NaTaS<sub>2</sub> (P-6m2)
functional: r²SCAN
volumetric mass density: 6.26 g/cm3
energy relative to competing phases: 14 meV atom⁻¹
cohesive energy per atom: 5.09 eV per atom

YSc3 (Cmcm)
functional: r²SCAN
atomic volume: 27 Å3/atom

Zn<sub>15</sub>Al<sub>4</sub>O<sub>20</sub> (I-4)
functional: r²SCAN
optical transmission window width above the lowest-energy plasmon: 3.18 eV
hyperbolic window width ΔE: 0.00 eV
chroma C*: 18
L* value: 16
CIELAB red–green component: -4
b* component in CIE L*a*b* color space: -18

TlGa<sub>2</sub>I<sub>3</sub> (P2<sub>1</sub>/m)
functional: HSE06
theoretical electronic band gap: 2.2 eV

RuPt<sub>2</sub> (P6<sub>3</sub>/mmc)
functional: r²SCAN
net magnetic moment μ: 0.0 μB per atom

Na<sub>2</sub>InIrS<sub>4</sub> (P4<sub>1</sub>22)
functional: r²SCAN
theoretical direct gap E<sub>g</sub>^dir: 2.07 eV

MgTi<sub>3</sub>N<sub>4</sub> (Pm-3m), spin-orbit: if heavy
functional: r²SCAN
phonon-limited resistivity at 300 K along the most conductive direction (r2SCAN, with any spin-orbit correction): 22.76 μΩ-cm
r2SCAN electrical resistivity anisotropy ratio (max/min, including any SOC correction): 1.00
phonon-limited resistivity at 77 K from the Ziman formula (r2SCAN, including any spin-orbit correction): 1.49 μΩ-cm
temperature coefficient of the phonon-limited resistivity at 300 K: 0.451 % per K
electron transport relaxation time τ<sub>tr</sub> at 300 K (Drude model, r2SCAN, incl. any SOC correction): 6.8 fs
plasma frequency (r2SCAN, with any SOC correction): 5.62 eV

SrB<sub>4</sub>S<sub>7</sub> (Pmn2<sub>1</sub>)
functional: r²SCAN
bulk modulus: 71 GPa

Ba<sub>3</sub>CaMg<sub>5</sub>Bi<sub>6</sub> (Cm)
functional: r²SCAN
modulus of elasticity in shear: 22 GPa
Young modulus: 55 GPa

Be<sub>4</sub>SnAs<sub>11</sub> (C2/m)
functional: r²SCAN
net magnetic moment μ: 0.0 μB per atom

MnGa<sub>2</sub>GeN<sub>4</sub> (I-42m)
functional: r2SCAN+rVV10
atomic volume: 12 Å3/atom

CoNiGa<sub>8</sub> (112) surface (P4/mmm), spin-unpolarized
functional: r²SCAN
vacuum work function: 4.1 eV

thallium niobate (P4mm)
functional: r2SCAN+rVV10
formation enthalpy: -2.3 eV per atom

Ti<sub>3</sub>Mo<sub>4</sub>C<sub>7</sub> (R3m)
functional: phonons alone in r2SCAN, at 300 K
electron MFP at 300 K (r²SCAN, incl. SOC correction if any): 16.2 nm
phonon-limited electrical resistivity at 300 K: 30.59 μΩ-cm

FeAu2RhO4 (P2/m)
functional: r2SCAN+U
maximum local moment m<sub>max</sub>: 3.98 μ_B
spontaneous magnetization: 0.00 T
magnetic energy difference ΔE = E<sub>other</sub> − E<sub>FM</sub> (lowest-energy other order): -10 meV per magnetic atom

Pt<sub>5</sub>Zn<sub>4</sub>Ga (Cmmm), spin-orbit: if heavy
functional: Ziman's formula (on r2SCAN's electron-phonon coupling, with PBEsol's spin-orbit correction)
temperature coefficient of the phonon-limited resistivity at 300 K (r2SCAN, with any spin-orbit correction): 0.348 % per K

Ag<sub>4</sub>Cd<sub>4</sub>Ga<sub>3</sub>AlTe<sub>6</sub>Se<sub>6</sub> (P1)
functional: Meep, on r2SCAN with the gap of HSE06
WGP transmittance at 248 nm: 41 %

ScSbO4 (P2/c)
functional: Boltzmann equation in r2SCAN
fractional contribution of intermode tunnelling to κ<sub>ph</sub> at T = 300 K from the phonon Boltzmann equation in r2SCAN: 2.07 %
max/min LTC anisotropy at 300 K (DFT-r2SCAN + BTE): 1.24
r2SCAN BTE phonon thermal conductivity κ<sub>ph</sub> in the direction of poorest heat conduction at 300 K: 14.57 W m⁻¹ K⁻¹
mean ratio of phonon line width to phonon frequency at 300 K (DFT-BTE, r2SCAN): 1.01 %
isotropic average of the lattice thermal conductivity tensor at 300 K (Boltzmann transport, r2SCAN meta-GGA): 15.88 W m⁻¹ K⁻¹

HfCuSi (Pnma)
functional: GGA-PBEsol
volumetric mass density: 10.13 g/cm3
energy relative to competing phases: -39 meV atom⁻¹
density of states at the Fermi energy: 0.42 per eV per atom

TaOCl<sub>3</sub> (P4<sub>2</sub>/mnm), element: O
functional: the Bethe-Salpeter equation for an X-ray absorption spectrum (on r2SCAN's bands)
σ<sub>abs</sub> at the first O K-edge XAS peak (BSE): 3.22 Mb

Co<sub>3</sub>Ge<sub>4</sub>Si<sub>3</sub> (111) surface (Im-3m), spin-unpolarized
functional: r²SCAN
specific surface energy: 1.0 J/m2

AgSi2P3 (Cmc21)
functional: r²SCAN
bulk modulus: 82 GPa

beta-PbO (Pbcm)
functional: r²SCAN
formation enthalpy: -1.2 eV per atom
lab value: formation enthalpy = -217 kJ/mol (yellow, 298 K)

Ag2Cu9AuO6 (P-3m1)
functional: r2SCAN+U
atomic volume: 14 Å3/atom